Computed values

PBEsol gives Ti_La in RuLaBa2O6 [#148] (1 in 4) (remark: not the ground state) an energy of substitution of 0.43 eV.
HSE06 gives Mn_Rh in Al3RhRu2 [#123] (1 in 4) an energy of substitution of 1.63 eV.
r2SCAN+SOC gives Zn substituting for Mo in gamma-MoC [P-6m2] (1 in 18) an energy of substitution of 4.24 eV.
HSE06 predicts that S_Cl in SnCdCs2Cl6 [#225] (1 in 18) (remark: doubtful: it includes the strain energy of another functional's geometry) has an energy of substitution of 2.54 eV.
r2SCAN+rVV10 gives Zn substituting for Ru in NbRu2Al [Fm-3m] (1 in 16) an energy of substitution of 1.83 eV.
PBEsol predicts that Co_Si in SiN2 [#205] (1 in 16) has an energy of substitution of 3.23 eV.
PET-OMat-S (machine-learned potential) predicts that Y_Gd in La3GdO [#65] (1 in 6) has an energy of substitution of -0.08 eV.
PBEsol gives Sb substituting for Fe (15-fold site) in Fe5Si3 [P63/mcm] (1 in 20) an energy of substitution of 2.65 eV.